Calculated properties

We ran LAK on r²SCAN geometries on a Zn atom (neighbours O at 1.92, 1.94, 1.98 and 2.05 Å; nearest metal Zn at 2.96 Å; 3.49 Å from the defect) at interstitial H (charge +1; as a hydroxyl; nearest metals Zn at 2.5 Å, In at 2.6 Å, Zn at 2.6 Å, Zn at 2.6 Å and In at 3.0 Å) in amorphous InZnO_x (In/Zn = 1/2) (remark: such values missed their lab check; a learned potential made the glass; includes a lasting rearrangement of the glass) and found that its zinc-67 quadrupolar coupling C_Q is 23.7 MHz and its η (EFG) is 0.41.
We ran DFT-r2SCAN on a Zn atom (bonded to 3 O and 1 H; to 4 O without the defect; 1.85 Å from the defect) at an O vacancy holding one H (charge +1; as H on metal; the missing O was bonded to 4 Zn; nearest metals Zn at 1.6 Å, Zn at 2.0 Å, Zn at 2.1 Å, Zn at 2.9 Å and Zn at 3.5 Å) in amorphous Ga-Zn oxide (Ga:Zn = 1:5) (remark: such values missed their lab check; a learned potential made the glass) and found that its zinc-67 quadrupolar coupling C_Q is 17.6 MHz and its η (EFG) is 0.53.
When a Zn atom (bonded to 4 O; 3.64 Å from the defect) at interstitial H (charge -1; as H on metal; nearest metals Zn at 1.7 Å, Zn at 1.8 Å, Zn at 2.3 Å, Zn at 2.4 Å and Zn at 2.7 Å) in amorphous Ga-Zn oxide (Ga:Zn = 1:1) is calculated with HSE06 on r²SCAN geometries (remark: such values missed their lab check; a learned potential made the glass; usually not the lowest form at this charge; includes a lasting rearrangement of the glass), the zinc-67 quadrupolar coupling C_Q is 12.0 MHz.
When a Zn atom (bonded to 4 O; 3.43 Å from the defect) at an O vacancy (charge 0; the missing O was bonded to 3 Ga; nearest metals Ga at 1.4 Å, Ga at 1.7 Å, Ga at 2.4 Å, Zn at 3.4 Å and Zn at 3.7 Å) in amorphous GaZnO_x (Ga/Zn = 1/2) is calculated with HSE06 on r²SCAN geometries (remark: such values missed their lab check; a learned potential made the glass; includes a lasting rearrangement of the glass), the zinc-67 quadrupolar coupling C_Q is -18.0 MHz.
When a Zn atom (bonded to 4 O at 1.93 to 2.26 Å) in amorphous InZnO_x (In/Zn = 1/3) (quenched structure 5, no defects) is calculated with DFT-r2SCAN (remark: such values missed their lab check; a learned potential made the glass), the zinc-67 quadrupolar coupling C_Q is 36.2 MHz and the η (EFG) is 0.17.
When a Zn atom (bonded to 4 O at 1.89 to 2.11 Å) in a-InGaZnO<sub>4</sub> model prepared by cooling at 3 K/ps (quenched structure 6, no defects) is calculated with DFT-r2SCAN (remark: such values missed their lab check; a learned potential made the glass; the sign means little, as η is near 1), the zinc-67 quadrupolar coupling C_Q is -27.2 MHz and the η (EFG) is 0.98.